compound, system, theory, remark, result
F-terminated TiN(111) (a full F monolayer on the sites of the next N layer), "MoOCl4 adsorbed, 0.93 nm² periodic slab model", r2SCAN+rVV10, includes a rearrangement of the surface, "dipole moment change per cell upon adsorption (positive end outward = positive) -0.60 e Å; adsorbate-induced work function shift 1.15 eV; zero-point vibrational energy correction to E_ads 0.03 eV; harmonic entropy change of adsorption, ΔS_ads(250 °C, 1 bar) -188 J/(mol K)"
"Cl-covered m-HfO₂(1̄11) (terminal: 2.3 nm⁻², bridging: 6.9 nm⁻²)", "tricarbonyl(trimethylenemethane)ruthenium adsorbed, 1.31 nm² periodic slab model", r2SCAN+rVV10, includes the strain of a crowded layer, "dipole moment change per cell upon adsorption (positive end outward = positive) 0.13 e Å; zero-point vibrational energy correction to E_ads 0.01 eV; harmonic entropy change of adsorption, ΔS_ads(250 °C, 1 bar) -172 J/(mol K)"